Computed values

tetragonal Hg2UCl5 in I4/mmm by r²SCAN+rVV10 → spin polarization of the current -8 %
orthorhombic ScTiAu6 in Pmm2 by DFT (r2SCAN) → net spin moment 0.07 Bohr magnetons per atom
rhombohedral YScPTe in R3m by DFT (r2SCAN) → N(EF) including spin-orbit coupling 0.52 per eV per atom
orthorhombic Ba4GdSbO8 in Cmmm by DFT (r2SCAN) → paramagnetic Curie temperature θp -0.25 K